First-principles data

crystal; space group; case; method; intraband plasma frequency [eV]
In₃S₄; Fd3̄m, #227; -; r2SCAN, from the optical spectrum; 3.54
MnHg₂In₄Sn₂; P2/m, #10; wavelength: 633, thickness: 10; r2SCAN, from the optical spectrum; 4.50
K₆InP₂; I4/mcm, #140; -; r2SCAN+rVV10, from the optical spectrum; 2.01
CsCr₃S₃; Fmmm, #69; -; r2SCAN, from the optical spectrum; 2.00